First-principles data

Calculations on CdCoS2 [P-4m2, #115] with HSE06 (remark: not the ground state) yield a CBM effective mass of 0.80 mₑ.
Calculations on ZnCd3SSe2Te [P1, #1] with PBEsol yield a CBM effective mass of 0.07 mₑ.
With r²SCAN, we obtain for K2MgGeSeS3 [Cm, #8] a CBM effective mass of 0.70 mₑ.
Calculations on HfAuAl [F-43m] with AM05 yield a CBM effective mass of 0.31 mₑ.